Computed values

Formula & Symmetry & Case & Functional & Remark & Result \\
\hline
trigonal CoSc2AsI2 & P3m1 & - & HSE06 & - & theoretical band gap 1.27 eV \\
monoclinic La23RuO26(O2)11 & Pm & (011)-oriented surface & r²SCAN & perhaps lowered by a distortion & surface energy 0.79 J/m² \\
triclinic TeSe3O & P1 & - & r2SCAN+rVV10 & - & net moment 0.00 μB per atom \\
orthorhombic SrThRh2 & Pmmn & - & r²SCAN & - & volume 24.8 Å³ per atom \\
orthorhombic Ni4B3 & Pnma & (302)-oriented surface, nonmagnetic calculation & r²SCAN & - & surface energy 2.46 J/m² \\
Mn2FeN3 & I4/mmm & - & r²SCAN & - & density 6.27 g/cm³; energy above competing phases 79 meV/atom; cohesive energy 4.61 eV/atom; states at Fermi level 0.38 per eV per atom \\
rhombohedral MnFe6Co & R-3m & (02-21)-oriented surface & r²SCAN & - & surface energy 2.52 J/m² \\
Cu6Au3Ge & P21/m & (001) surface & r²SCAN & - & surface energy 0.94 J/m² \\